Computed values

compound; system; method; result
P21/c Hf₀.₅Zr₀.₅O₂ with 6.25% of the cations replaced by Ba, charge-balanced by O vacancies at 3.12% site concentration; εxx = εyy = 0% referred to the polar phase's (111) plane, this phase's own lowest-energy orientation, one SQS realization, Hf₁₅Zr₁₅Ba₂O₆₂; r2SCAN+rVV10; "V/N_cation 35.97 Å³; mean in-plane stress (tensile positive) 2.7 GPa"
zinc blende GaN co-doped with 4.17% Li and 8.33% Si on the cation sites; no applied stress, one SQS realization with cell contents Ga₄₂Si₄Li₂N₄₈; r2SCAN+rVV10; V/N_cation 22.22 Å³
zinc blende AlN co-doped with 16.7% In and 16.7% Gd on the cation sites; no applied stress, one SQS realization with cell contents Al₃₂In₈Gd₈N₄₈; r2SCAN+rVV10; V/N_cation 24.61 Å³
La- and Ta-codoped o-ZrO₂ (Pca2₁), La at 6.25% and Ta at 6.25% of the cation sublattice; film orientation (001), -2% biaxial strain, single quasi-random Zr₂₈La₂Ta₂O₆₄ supercell, lowest unconstrained path located for switching 32 formula units; r2SCAN+rVV10; "saddle-point volume per cation site 33.67 Å³; calculated energy gap (at the transition state) 4.1 eV"